| compound | space group | case | functional | remark | nearest-neighbor distance of N at the dislocation core, charge state 0 [Å] | Löwdin Q(N), core site, charge state 0 [e] | distance r from the core center, most stable site, charge state 0 [Å] | percentage excess in Voronoi volume, in the pristine core, at its preferred site in charge state 0 [%] |
|---|---|---|---|---|---|---|---|---|
| GaAs | F-43m | N on As's site at the Ga core of the Lomer edge dislocation, Burgers vector 1/2⟨110⟩, line along ⟨110⟩, glide plane (001), core structure: 5/7 ring, one defect per 16.0 Å of line | DFT (r2SCAN) | the crystal between the cell's cores is strongly sheared | 1.99 | -0.73 | 5.8 | -7.2 |